Simulation summary

lanthanum aluminum germanide LaAl₃Ge (P4/mmm), (001) facet by DFT (PBE) -> surface formation energy 0.67 J/m2
cesium indium iodide CsInI₂ (R3̄m) by r2SCAN+rVV10 -> E_f -1.09 eV/atom